Simulation summary

[G0W0 from HSE06] cubic Ra2TiSnO6 in Fm-3m, start: HSE06, carriers: holes: assured DOS mass md* for holes from G₀W₀ = 2.17 m0, G0W0 Fermi surface complexity factor for holes = 2.0, assured hole complexity factor (G0W0) = 2.0